Relaxed structures from a DFT study of these cases:
- an O vacancy with added Cl near the interface of amorphous HfO2 on amorphous SiO2
- an O vacancy near the interface of amorphous HfO2 on amorphous SiO2

They can include metastable forms and reference structures, such as a clean host or a free molecule. Learned potentials proposed many of the starting structures, and made any amorphous part.

A periodic cell (ClHf40O149Si35, charge -1), relaxed in r2SCAN:
225
Lattice="11 0 0 0 11 0 0 0 24.3671" pbc="T T T"
O 7.044 3.66 0.058
Si 8.011 2.348 0.171
Hf 8.054 7.308 0.168
Hf 3.328 10.744 0.205
O 1.226 3.242 0.56
O 0.809 8.742 0.568
O 7.036 1.221 0.873
Hf 4.332 7.584 0.887
O 9.313 2.761 1.082
O 1.661 0.26 1.246
Hf 10.596 4.581 1.164
O 6.251 7.984 1.168
O 9.073 8.699 1.365
Hf 7.281 10.059 1.411
Hf 10.83 10.41 1.416
O 8.723 5.808 1.522
O 3.997 0.872 1.849
O 3.475 9.272 1.857
O 8.983 0.108 2.025
Hf 2.239 2.085 2.075
O 0.648 5.839 2.275
O 4.148 3.365 2.485
O 3.466 6.684 2.462
Hf 5.648 1.948 2.647
O 0.137 1.321 2.863
O 5.872 10.741 2.866
O 7.389 2.965 2.98
O 0.225 9.095 2.99
Hf 9.231 1.849 3.135
O 9.828 4.066 3.233
Hf 1.665 7.593 3.228
O 7.532 9.004 3.205
Hf 7.912 4.939 3.288
O 1.487 3.409 3.409
Hf 9.375 8.213 3.382
Hf 3.745 10.446 3.495
Hf 4.022 5.058 3.696
O 5.993 5.445 3.657
O 2.539 0.981 3.909
O 8.404 6.627 4.343
O 8.137 0.502 4.427
Hf 0.38 4.958 4.351
O 10.954 7.073 4.407
O 2.784 8.752 4.442
O 5.309 1.648 4.534
O 2.2 5.95 4.56
Hf 6.71 9.975 4.691
Hf 1.145 1.959 5.018
O 10.015 2.248 5.176
O 9.311 9.074 5.24
O 4.751 10.149 5.181
O 3.825 3.826 5.285
O 6.13 8.076 5.357
O 7.677 4.394 5.482
O 4.481 6.213 5.603
O 0.355 0.107 5.674
O 1.263 3.86 5.828
Hf 6.547 6.154 5.806
Hf 9.325 0.268 6.047
O 10.164 5.262 6.028
Hf 4.142 8.347 6.133
Hf 9.878 7.267 6.226
Hf 4.433 2.123 6.289
O 2.409 1.634 6.629
Hf 2.767 5.129 6.609
Hf 9.085 3.537 6.69
O 8.309 1.715 7.044
O 8.08 6.851 7.061
O 0.498 8.059 7.121
Cl 7.318 10.048 7.098
O 2.86 9.757 7.291
Hf 0.916 10.092 7.291
O 3.135 7.032 7.411
O 4.949 0.607 7.548
O 5.77 2.991 7.473
O 9.901 10.351 7.762
O 5.089 8.721 7.884
O 10.955 3.054 8.018
O 3.381 3.72 7.966
O 1.245 5.524 8.002
O 5.902 5.823 8.02
Hf 6.764 1.328 8.47
Hf 1.842 2.304 8.542
O 8.854 4.366 8.51
O 0.925 0.503 8.713
Hf 1.705 7.408 8.808
Hf 4.069 10.415 8.947
Hf 7.811 6.135 8.985
Hf 5.211 4.014 9.216
Hf 10.835 4.694 9.248
O 9.822 6.592 9.221
Hf 4.906 7.416 9.379
O 3.317 1.302 9.515
O 3.203 8.544 9.636
O 0.483 8.96 9.564
O 8.489 1.126 9.702
O 6.038 10.533 9.679
Hf 10.103 10.893 9.749
O 6.945 7.709 9.791
O 3.751 5.863 9.899
O 5.822 2.209 10.17
O 1.391 3.565 10.273
O 6.85 4.818 10.278
Hf 7.968 3.096 10.464
O 1.058 6.284 10.487
O 9.088 9.335 10.654
O 9.873 3.795 10.892
Hf 10.427 7.745 10.869
O 3.983 3.699 11.03
Hf 7.064 9.44 10.997
O 10.906 0.926 11.178
O 5.117 8.379 11.312
O 3.845 10.632 11.303
Hf 4.172 1.713 11.437
Hf 2.613 5.092 11.442
O 8.964 6.688 11.842
Hf 0.237 2.672 11.904
Si 4.165 9.351 12.219
O 7.336 10.911 12.229
O 2.325 1.952 12.365
O 7.829 2.482 12.37
O 0.365 7.908 12.571
Si 7.001 1.271 13.031
O 5.411 1.592 12.952
O 1.046 4.394 12.984
O 3.494 5.97 12.998
O 7.25 8.236 12.964
O 2.904 8.733 13.026
Si 8.382 7.073 13.274
O 5.189 9.772 13.441
Si 1.801 1.477 13.848
O 0.282 1.988 13.811
O 1.905 10.9 14.008
O 7.7 5.868 14.105
Si 0.048 7.63 14.116
Si 6.173 8.711 14.141
O 9.658 4.198 14.262
O 9.439 7.799 14.277
Si 0.255 4.599 14.425
Si 4.33 6.09 14.361
O 5.381 7.346 14.441
Si 2.26 9.394 14.369
O 7.455 1.003 14.58
O 5.06 4.65 14.592
O 0.433 6.181 14.679
O 2.771 2.181 14.916
O 0.931 8.69 14.944
Si 8.398 4.795 15.107
O 7.067 9.436 15.282
O 3.346 9.354 15.565
O 7.223 3.842 15.729
O 3.478 6.331 15.745
Si 7.674 10.912 15.722
O 0.703 3.929 15.832
Si 5.606 3.936 15.944
O 9.224 10.935 16.242
O 4.951 2.481 16.258
Si 3.401 2.036 16.389
O 9.099 5.516 16.377
O 0.329 1.462 16.859
O 3.118 0.56 16.957
Si 3.357 9.981 17.044
O 6.853 0.314 17.053
Si 0.909 2.983 17.116
O 5.074 4.841 17.206
Si 4.222 6.234 17.187
Si 10.025 0.677 17.445
O 2.512 2.971 17.377
O 5.362 7.357 17.431
O 4.791 9.83 17.686
Si 8.957 5.744 17.957
O 2.369 9.135 18.005
O 9.159 1.824 18.23
Si 6.177 10.399 18.175
O 3.122 6.532 18.341
O 7.676 6.606 18.27
O 0.174 3.493 18.477
O 10.25 6.535 18.501
Si 6.464 7.552 18.597
O 7.025 9.071 18.561
O 10.396 10.598 18.606
O 8.721 4.352 18.736
Si 9.697 3.121 19.05
Si 2.609 7.914 19.052
O 5.956 0.292 19.484
O 1.231 7.614 19.776
Si 10.691 7.222 19.888
O 5.9 7.127 20.058
Si 9.889 10.2 20.099
O 3.653 8.4 20.209
O 9.87 8.588 20.211
O 8.407 10.764 20.398
Si 7.008 0.51 20.671
O 9.676 2.88 20.664
O 7.204 2.094 20.808
O 10.489 6.153 21.097
Si 4.72 7.544 21.084
O 10.87 10.88 21.198
Si 8.367 2.855 21.625
O 3.933 6.256 21.667
O 7.812 4.322 21.996
O 6.329 10.94 22.009
O 5.407 8.461 22.248
O 0.975 1.857 22.595
O 1.023 7.483 22.645
Si 0.407 0.32 22.653
O 5.2 4.208 22.654
Si 10.657 6.549 22.667
O 2.589 4.094 22.753
Si 3.871 5.126 22.849
O 1.713 10.271 22.941
O 8.577 2.046 23.029
Si 6.147 9.697 22.993
Si 6.688 4.61 23.141
O 9.404 7.412 23.134
Si 1.98 2.779 23.498
O 6.773 6.137 23.563
Si 1.583 8.674 23.551
O 10.76 5.298 23.702
O 7.527 9.311 23.749
O 3.186 8.608 23.831
O 10.438 0.034 23.886
O 3.125 1.767 24.043
O 3.915 5.912 24.249
O 5.289 10.239 24.275

A periodic cell (ClHf40O149Si35, charge +1), relaxed in r2SCAN:
225
Lattice="11 0 0 0 11 0 0 0 24.3671" pbc="T T T"
O 7.053 3.672 0.081
Hf 8.055 7.329 0.139
Si 8.013 2.355 0.175
Hf 3.326 10.735 0.219
O 1.208 3.253 0.57
O 0.819 8.71 0.56
O 7.049 1.229 0.904
Hf 4.349 7.58 0.88
O 9.319 2.771 1.094
Hf 10.612 4.591 1.142
O 6.261 8.003 1.187
O 1.653 0.233 1.294
O 9.079 8.708 1.368
Hf 7.278 10.065 1.409
Hf 10.827 10.361 1.373
O 8.733 5.829 1.519
O 4.003 0.868 1.87
O 3.464 9.258 1.868
O 9.012 0.106 2.028
Hf 2.243 2.081 2.058
O 0.66 5.842 2.283
O 4.175 3.365 2.502
O 3.47 6.685 2.468
Hf 5.657 1.945 2.681
O 0.167 1.392 2.927
O 5.866 10.758 2.89
O 7.392 2.976 2.987
O 0.223 9.083 2.992
Hf 9.245 1.851 3.106
O 9.829 4.079 3.245
Hf 7.919 4.942 3.222
Hf 1.664 7.593 3.211
O 7.54 9.029 3.218
O 1.545 3.442 3.415
Hf 9.373 8.217 3.375
Hf 3.725 10.437 3.494
O 5.995 5.464 3.645
Hf 4.019 5.061 3.666
O 2.56 0.994 3.919
Hf 0.393 4.955 4.334
O 8.376 6.624 4.348
O 8.136 0.513 4.432
O 10.936 7.056 4.407
O 2.769 8.743 4.461
O 5.347 1.692 4.607
O 2.206 5.957 4.575
Hf 6.703 10.005 4.686
Hf 1.161 1.967 4.996
O 10.002 2.243 5.205
O 4.74 10.152 5.179
O 3.88 3.868 5.315
O 9.325 9.075 5.257
O 6.139 8.109 5.362
O 7.645 4.377 5.466
O 4.488 6.252 5.599
O 0.367 0.123 5.687
Hf 6.549 6.178 5.708
O 1.278 3.858 5.831
Hf 9.33 0.29 6.035
O 10.16 5.235 6.04
Hf 4.138 8.357 6.113
Hf 9.853 7.247 6.206
Hf 4.486 2.211 6.338
O 2.475 1.654 6.621
Hf 9.053 3.542 6.612
Hf 2.762 5.156 6.581
O 8.243 1.709 7.06
O 8.055 6.79 7.053
O 0.463 8.044 7.13
Cl 7.36 9.992 7.127
O 2.851 9.769 7.287
Hf 0.902 10.067 7.279
O 3.116 7.043 7.415
O 4.988 0.582 7.521
O 5.909 2.973 7.63
O 9.918 10.448 7.782
O 3.431 3.725 7.949
O 5.074 8.745 7.897
O 10.982 3 8.021
O 1.251 5.491 8.022
O 5.832 5.807 8.097
Hf 6.723 1.176 8.427
Hf 1.858 2.267 8.512
O 8.767 4.222 8.505
O 1.023 0.444 8.759
Hf 1.674 7.39 8.807
Hf 4.026 10.371 8.939
Hf 7.797 6.077 8.966
Hf 10.827 4.624 9.221
O 9.805 6.499 9.224
Hf 5.095 4.088 9.265
Hf 4.908 7.404 9.358
O 3.429 1.343 9.478
O 3.175 8.519 9.634
O 0.435 8.948 9.56
O 8.483 1.238 9.682
O 6.037 10.536 9.693
O 6.954 7.667 9.791
Hf 10.128 10.86 9.764
O 3.778 5.82 9.914
O 6.02 2.287 10.077
O 6.872 4.711 10.238
O 1.398 3.544 10.265
O 1.064 6.274 10.504
Hf 8.011 3.027 10.65
O 9.066 9.321 10.627
O 9.873 3.779 10.93
Hf 10.403 7.701 10.877
O 4.002 3.669 11.032
Hf 7.056 9.395 11.035
O 10.87 0.94 11.172
O 5.11 8.361 11.28
O 3.821 10.604 11.268
Hf 4.171 1.681 11.414
Hf 2.592 5.088 11.473
Hf 0.289 2.66 11.924
O 8.951 6.673 11.862
Si 4.157 9.327 12.2
O 7.417 10.931 12.185
O 2.372 1.921 12.351
O 7.866 2.494 12.492
O 0.338 7.941 12.559
O 5.453 1.566 12.879
O 1.072 4.385 12.98
O 3.505 5.941 12.995
O 7.255 8.231 12.973
O 2.924 8.697 13.025
Si 7.023 1.219 13.068
Si 8.387 7.068 13.305
O 5.224 9.768 13.38
O 0.334 1.951 13.797
Si 1.856 1.453 13.86
O 1.988 10.881 13.986
O 7.712 5.86 14.13
Si 0.052 7.651 14.115
O 9.679 4.197 14.24
Si 6.162 8.701 14.152
O 9.445 7.808 14.29
Si 0.271 4.611 14.432
Si 4.335 6.064 14.372
O 5.366 7.338 14.418
Si 2.301 9.372 14.379
O 7.424 0.951 14.607
O 5.08 4.633 14.59
O 0.454 6.194 14.642
O 2.819 2.19 14.9
O 0.949 8.702 14.935
Si 8.42 4.775 15.12
O 7.05 9.413 15.299
O 3.393 9.324 15.562
O 7.24 3.822 15.725
O 3.474 6.305 15.741
O 0.73 3.927 15.817
Si 7.677 10.876 15.765
Si 5.622 3.926 15.955
O 9.233 10.927 16.243
O 4.97 2.468 16.267
Si 3.417 2.025 16.393
O 9.149 5.472 16.38
O 0.327 1.469 16.845
O 3.105 0.539 16.913
Si 3.368 9.965 17.046
O 6.87 0.293 17.091
Si 0.916 2.983 17.116
O 5.086 4.84 17.203
Si 4.208 6.218 17.195
Si 10.031 0.681 17.45
O 2.52 2.959 17.37
O 5.318 7.369 17.445
O 4.79 9.852 17.713
Si 8.953 5.74 17.955
O 2.374 9.106 17.983
O 9.167 1.832 18.23
O 7.639 6.583 18.18
Si 6.181 10.389 18.215
O 3.094 6.496 18.338
O 0.176 3.505 18.466
O 10.222 6.563 18.498
Si 6.452 7.533 18.589
O 7.019 9.051 18.583
O 10.399 10.601 18.607
O 8.723 4.362 18.757
Si 2.605 7.893 19.043
Si 9.704 3.128 19.055
O 5.961 0.287 19.518
O 1.226 7.619 19.772
Si 10.683 7.235 19.883
O 5.917 7.095 20.06
Si 9.895 10.207 20.102
O 3.664 8.374 20.19
O 9.868 8.598 20.225
O 8.421 10.782 20.417
Si 7.021 0.528 20.691
O 9.691 2.885 20.671
O 7.213 2.113 20.818
O 10.485 6.157 21.089
Si 4.734 7.535 21.075
O 10.897 10.88 21.191
Si 8.382 2.867 21.63
O 3.948 6.26 21.69
O 7.833 4.333 22.02
O 6.346 10.972 22.041
O 5.418 8.476 22.233
Si 0.424 0.321 22.641
O 0.992 1.857 22.602
Si 10.669 6.556 22.649
O 1.042 7.481 22.629
O 5.211 4.202 22.67
O 2.6 4.094 22.772
Si 3.885 5.124 22.858
O 8.585 2.054 23.041
Si 6.145 9.71 22.989
O 1.73 10.273 22.96
O 9.426 7.426 23.137
Si 6.696 4.612 23.152
Si 1.975 2.79 23.509
Si 1.601 8.663 23.54
O 6.77 6.142 23.581
O 10.771 5.31 23.697
O 3.2 8.605 23.837
O 7.525 9.32 23.757
O 10.45 0.028 23.873
O 3.095 1.782 24.122
O 3.928 5.903 24.269
O 5.288 10.239 24.287

A periodic cell (ClHf40O149Si35, charge +3), relaxed in r2SCAN:
225
Lattice="11 0 0 0 11 0 0 0 24.3671" pbc="T T T"
O 6.987 3.389 0.085
Hf 8.07 7.287 0.108
Si 8.144 2.234 0.184
Hf 3.301 10.642 0.215
O 1.25 3.273 0.537
O 0.925 8.522 0.504
Hf 4.327 7.485 0.831
O 7.455 0.981 1.018
O 9.36 2.821 1.132
Hf 10.61 4.585 1.105
O 6.224 7.97 1.221
Hf 10.824 10.144 1.196
O 1.605 0.184 1.343
O 9.004 8.846 1.353
Hf 7.075 9.912 1.388
O 8.777 5.872 1.54
O 4.016 0.832 1.834
O 3.477 9.217 1.811
Hf 2.355 2.054 1.925
O 0.647 5.76 2.326
O 3.463 6.628 2.427
O 9.786 0.264 2.475
O 4.085 3.332 2.575
Hf 5.615 1.927 2.797
O 0.398 2.06 2.917
O 0.244 8.938 2.889
O 5.774 10.746 2.908
O 7.337 3.001 2.968
Hf 9.161 1.957 3.195
Hf 7.905 5.012 3.242
Hf 1.651 7.498 3.171
O 7.543 9.125 3.241
O 9.756 4.108 3.33
O 1.221 3.23 3.36
Hf 9.372 8.295 3.42
Hf 3.623 10.385 3.482
Hf 4.062 5.103 3.718
O 6.003 5.516 3.658
O 2.528 1.016 3.894
O 8.379 6.683 4.35
Hf 0.274 4.996 4.413
O 2.748 8.687 4.414
O 8.026 0.588 4.45
O 2.184 5.863 4.521
O 10.929 7.063 4.452
O 5.353 1.713 4.679
Hf 6.613 10.058 4.712
Hf 1.211 1.894 5.154
O 10.014 2.204 5.194
O 4.641 10.181 5.173
O 3.831 3.836 5.298
O 6.081 8.133 5.345
O 9.364 9.127 5.268
O 7.644 4.421 5.486
O 4.467 6.229 5.597
O 0.375 0.101 5.754
O 1.262 3.857 5.776
Hf 6.541 6.21 5.778
Hf 9.312 0.263 6.02
O 10.129 5.262 6.104
Hf 4.09 8.375 6.126
Hf 9.846 7.277 6.254
Hf 4.482 2.254 6.427
Hf 2.746 5.146 6.591
O 2.477 1.657 6.702
Hf 9.028 3.522 6.667
O 8.23 1.703 7.058
O 8.037 6.866 7.072
O 0.464 8.032 7.141
Cl 7.33 9.995 7.114
O 2.815 9.796 7.308
O 3.065 7.049 7.364
Hf 0.857 10.043 7.414
O 4.987 0.6 7.534
O 5.927 3.004 7.654
O 9.863 10.497 7.808
O 3.443 3.724 7.939
O 5.047 8.746 7.892
O 10.953 3.025 7.987
O 1.261 5.461 8.027
O 5.851 5.84 8.066
Hf 6.718 1.194 8.46
O 8.733 4.246 8.517
Hf 1.827 2.282 8.61
O 0.958 0.494 8.831
Hf 1.688 7.367 8.823
Hf 7.801 6.126 8.989
Hf 4.029 10.378 8.961
Hf 10.8 4.64 9.229
O 9.818 6.53 9.18
Hf 5.089 4.12 9.29
Hf 4.914 7.423 9.381
O 3.417 1.346 9.486
O 0.458 8.96 9.505
O 3.177 8.517 9.63
O 8.466 1.313 9.695
O 6.037 10.555 9.693
O 6.956 7.715 9.784
Hf 10.05 10.956 9.804
O 3.764 5.835 9.881
O 6.008 2.323 10.09
O 1.356 3.542 10.273
O 6.84 4.776 10.255
O 1.047 6.273 10.504
O 9.064 9.358 10.622
Hf 7.972 3.092 10.69
O 9.847 3.817 10.934
Hf 10.411 7.748 10.862
O 3.973 3.682 11.019
Hf 7.052 9.418 11.07
O 10.821 0.974 11.23
O 5.106 8.374 11.277
O 3.817 10.61 11.264
Hf 4.135 1.694 11.443
Hf 2.575 5.101 11.493
O 8.953 6.705 11.807
Hf 0.24 2.692 11.989
O 7.433 10.994 12.149
Si 4.161 9.339 12.21
O 2.336 1.94 12.355
O 7.836 2.551 12.523
O 0.344 7.982 12.536
O 5.436 1.58 12.878
O 1.101 4.404 12.983
O 3.52 5.969 12.96
O 7.27 8.248 12.956
O 2.943 8.707 13.049
Si 7.01 1.249 13.071
Si 8.401 7.073 13.27
O 5.261 9.785 13.354
O 0.326 1.957 13.835
Si 1.853 1.467 13.881
O 2.025 10.899 13.984
O 7.729 5.85 14.067
Si 0.065 7.686 14.1
Si 6.179 8.707 14.148
O 9.712 4.212 14.19
Si 4.346 6.075 14.347
O 9.454 7.812 14.256
Si 0.291 4.648 14.44
O 5.382 7.345 14.39
Si 2.322 9.392 14.403
O 7.411 0.954 14.595
O 5.08 4.638 14.55
O 0.48 6.229 14.617
O 2.821 2.22 14.899
O 0.952 8.736 14.928
Si 8.428 4.765 15.068
O 7.067 9.413 15.29
O 3.415 9.339 15.586
O 7.245 3.816 15.665
O 3.474 6.32 15.702
O 0.741 3.961 15.818
Si 7.668 10.886 15.758
Si 5.63 3.938 15.92
O 9.221 10.96 16.231
O 4.973 2.489 16.256
O 9.153 5.451 16.335
Si 3.423 2.047 16.394
O 0.324 1.498 16.837
O 3.106 0.557 16.905
O 6.826 0.3 17.059
Si 0.922 3.009 17.114
Si 3.362 9.985 17.073
O 5.113 4.876 17.159
Si 4.216 6.241 17.154
Si 10.033 0.7 17.434
O 2.524 2.978 17.372
O 5.31 7.414 17.39
O 4.75 9.882 17.814
Si 8.935 5.733 17.904
O 2.349 9.114 17.983
O 7.632 6.601 18.1
Si 6.177 10.414 18.218
O 9.174 1.832 18.25
O 3.105 6.503 18.303
O 10.209 6.551 18.447
O 0.171 3.537 18.454
Si 6.454 7.555 18.527
O 7.023 9.073 18.563
O 10.398 10.584 18.56
O 8.703 4.369 18.735
Si 9.703 3.151 19.041
Si 2.588 7.881 19.016
O 6.027 0.339 19.512
O 1.211 7.574 19.742
Si 10.666 7.21 19.832
O 5.916 7.093 19.994
Si 9.918 10.181 20.052
O 3.629 8.341 20.195
O 9.859 8.575 20.192
O 8.476 10.79 20.444
Si 7.072 0.529 20.698
O 9.723 2.923 20.665
O 7.255 2.106 20.913
O 10.438 6.132 21.045
Si 4.732 7.49 21.013
O 10.981 10.821 21.114
O 3.988 6.189 21.635
Si 8.459 2.855 21.668
O 6.369 10.925 22.023
O 7.892 4.295 22.145
O 5.417 8.406 22.205
O 1.072 7.409 22.534
Si 0.439 0.257 22.576
O 0.994 1.794 22.599
Si 10.685 6.505 22.593
O 2.62 4.021 22.693
O 5.229 4.136 22.681
Si 3.898 5.058 22.795
Si 6.132 9.653 22.933
O 1.746 10.211 22.966
O 8.75 2.017 23.058
Si 6.701 4.468 23.237
O 9.471 7.385 23.162
Si 1.969 2.761 23.466
Si 1.663 8.56 23.453
O 10.793 5.27 23.662
O 7.476 9.21 23.732
O 6.782 5.974 23.784
O 3.259 8.548 23.767
O 10.424 10.916 23.769
O 3.058 1.745 24.158
O 3.887 5.836 24.214
O 5.296 10.22 24.262

A periodic cell (ClHf40O149Si35, charge +2, net moment 1 μB), relaxed in r2SCAN:
225
Lattice="11 0 0 0 11 0 0 0 24.3671" pbc="T T T"
O 7.036 3.613 0.139
Si 8.027 2.313 0.207
Hf 8.027 7.323 0.164
Hf 3.309 10.722 0.213
O 1.202 3.239 0.645
O 0.83 8.659 0.637
Hf 4.345 7.568 0.849
O 7.062 1.179 0.921
O 9.326 2.72 1.138
Hf 10.549 4.561 1.117
O 6.248 8.036 1.235
O 1.623 0.225 1.336
Hf 10.816 10.324 1.414
O 8.712 5.735 1.463
O 9.038 8.655 1.452
Hf 7.265 10.043 1.456
O 3.5 9.263 1.824
O 3.971 0.862 1.893
O 9.013 0.069 2.114
Hf 2.228 2.052 2.12
O 0.602 5.777 2.317
O 3.411 6.678 2.424
O 4.112 3.348 2.505
Hf 5.636 1.941 2.652
O 5.869 10.787 2.917
O 0.156 1.366 3.043
O 7.383 2.929 3.005
O 0.2 9.075 3.055
Hf 9.223 1.808 3.195
Hf 7.879 4.913 3.165
Hf 1.618 7.564 3.201
O 9.783 4.032 3.277
O 7.527 9.088 3.326
Hf 9.34 8.263 3.494
Hf 3.715 10.406 3.47
O 1.539 3.393 3.601
Hf 3.99 5.08 3.62
O 5.962 5.462 3.577
O 2.519 0.926 3.952
Hf 0.31 4.94 4.317
O 8.321 6.602 4.273
O 10.897 7.03 4.449
O 2.794 8.703 4.383
O 8.194 0.491 4.578
O 5.37 1.722 4.589
O 2.159 5.931 4.57
Hf 6.679 10.081 4.773
Hf 1.109 1.792 5.089
O 4.705 10.197 5.176
O 9.977 2.223 5.307
O 3.885 3.921 5.305
O 6.145 8.184 5.429
O 9.368 9.033 5.427
O 7.566 4.378 5.45
O 4.459 6.326 5.5
Hf 6.532 6.236 5.635
O 1.279 3.824 5.819
O 0.341 0.087 5.985
O 10.155 5.156 6.058
Hf 4.089 8.425 6.094
Hf 9.327 0.297 6.249
Hf 4.514 2.253 6.3
Hf 9.932 7.207 6.299
Hf 2.841 5.237 6.549
O 2.54 1.72 6.595
Hf 8.919 3.545 6.607
O 8.049 6.78 6.986
O 8.141 1.734 7.115
O 2.76 9.707 7.131
O 0.542 7.986 7.161
Cl 7.428 9.992 7.28
O 4.984 0.605 7.459
O 3.266 7.022 7.492
O 5.861 3.039 7.665
Hf 0.839 9.987 7.667
O 3.415 3.808 7.934
O 1.268 5.479 7.912
O 5.012 8.911 7.88
O 0.109 2.956 7.979
O 5.803 5.863 8.036
O 9.999 10.807 8.206
Hf 6.602 1.277 8.515
Hf 1.998 2.287 8.54
O 8.746 4.244 8.524
O 1.8 0.296 8.848
Hf 3.821 10.486 8.832
Hf 7.77 6.173 8.905
Hf 1.742 7.285 8.854
O 9.812 6.518 9.078
Hf 10.855 4.614 9.157
Hf 4.845 7.471 9.226
Hf 5.033 4.151 9.294
O 3.751 1.637 9.47
O 0.494 8.82 9.512
O 3.131 8.598 9.587
O 8.372 1.578 9.687
O 6.899 7.779 9.68
O 6.026 10.665 9.793
O 3.663 5.898 9.899
Hf 9.524 0.048 10.157
O 6.071 2.49 10.153
O 1.464 3.534 10.238
O 6.795 4.926 10.237
O 0.989 6.164 10.449
O 8.958 9.136 10.59
Hf 7.994 3.323 10.663
Hf 10.399 7.664 10.808
O 9.96 3.819 10.876
O 10.966 0.924 10.996
Hf 6.917 9.342 11.042
O 4.051 3.768 11.144
O 5.026 8.327 11.181
O 3.765 10.67 11.224
Hf 4.276 1.732 11.427
Hf 2.582 5.1 11.508
O 8.983 6.535 11.784
O 7.889 0.004 11.871
Hf 0.343 2.65 11.859
Si 4.143 9.366 12.094
O 2.425 1.935 12.337
O 8.039 2.56 12.45
O 0.402 7.872 12.472
O 5.711 1.409 12.716
Si 7.303 1.179 12.884
O 7.301 8.148 12.879
O 1.053 4.351 12.962
O 3.431 5.984 13.034
O 3.013 8.745 13.042
O 5.439 9.759 13.1
Si 8.433 6.983 13.219
O 0.332 1.901 13.708
Si 1.872 1.458 13.829
Si 0.107 7.616 14.036
Si 6.219 8.659 14.043
O 2.024 10.893 13.986
O 7.704 5.837 14.083
O 9.671 4.208 14.246
O 9.492 7.757 14.174
O 5.336 7.374 14.338
O 7.676 0.787 14.399
Si 0.263 4.597 14.424
Si 4.309 6.094 14.379
Si 2.342 9.389 14.384
O 5.062 4.665 14.582
O 0.499 6.175 14.616
O 2.796 2.212 14.891
O 0.979 8.687 14.861
Si 8.402 4.778 15.113
O 7.098 9.349 15.196
O 3.424 9.343 15.578
O 7.224 3.81 15.692
Si 7.728 10.81 15.667
O 0.705 3.897 15.804
O 3.497 6.358 15.766
Si 5.611 3.947 15.945
O 4.942 2.498 16.252
O 9.223 10.848 16.305
Si 3.396 2.041 16.388
O 9.087 5.517 16.371
O 0.296 1.452 16.835
O 6.762 0.284 16.861
O 3.109 0.547 16.901
Si 0.885 2.965 17.114
Si 3.37 9.977 17.073
O 5.112 4.869 17.199
Si 4.257 6.261 17.207
O 2.488 2.955 17.371
O 5.387 7.402 17.404
Si 10.026 0.65 17.477
O 4.762 9.87 17.809
Si 8.941 5.741 17.961
O 2.368 9.111 17.999
Si 6.2 10.448 18.113
O 9.137 1.792 18.246
O 7.677 6.628 18.277
O 3.171 6.54 18.372
O 0.138 3.481 18.46
O 10.245 6.514 18.496
O 7.072 9.127 18.479
Si 6.487 7.614 18.575
O 10.444 10.603 18.643
O 8.686 4.338 18.714
Si 9.663 3.111 19.05
Si 2.612 7.911 19.076
O 6.091 0.414 19.376
O 1.227 7.588 19.772
Si 10.685 7.21 19.877
O 5.914 7.232 20.047
Si 9.916 10.19 20.123
O 9.872 8.578 20.218
O 3.619 8.395 20.27
O 8.453 10.785 20.437
Si 7.041 0.521 20.655
O 9.652 2.899 20.672
O 7.19 2.096 20.908
O 10.469 6.143 21.091
Si 4.722 7.537 21.097
O 10.902 10.847 21.239
Si 8.374 2.866 21.671
O 3.981 6.204 21.66
O 6.294 10.852 21.915
O 7.819 4.325 22.094
O 5.401 8.392 22.329
Si 0.384 0.3 22.697
O 0.935 1.843 22.687
O 5.192 4.158 22.727
Si 10.642 6.532 22.651
O 0.994 7.483 22.657
O 2.573 4.069 22.798
Si 3.868 5.095 22.855
Si 6.133 9.687 22.984
O 1.694 10.261 23.032
O 8.618 2.049 23.077
Si 6.67 4.574 23.222
O 9.389 7.38 23.16
Si 1.95 2.778 23.559
Si 1.574 8.638 23.584
O 10.769 5.273 23.685
O 6.719 6.097 23.692
O 3.178 8.587 23.833
O 7.508 9.322 23.785
O 10.404 10.968 23.92
O 3.073 1.768 24.157
O 5.261 10.277 24.244
O 3.888 5.897 24.252
